DFT results

Calculations on RbK2GdV2O8 (P-3m1) with r2SCAN yield a N<sub>v</sub> at room temperature of 1e+21 cm⁻³, a valence-band separation E<sub>v1</sub> − E<sub>v2</sub> within the VBM spin channel of 0.00 eV and an energy distance to the opposite-spin VBM of 0.00 eV.

Calculations on Hf4CuAu (P4/mmm) with r2SCAN yield a mean Bader charge on copper atoms of -1.24 e and a mean Bader charge on gold atoms of -1.48 e.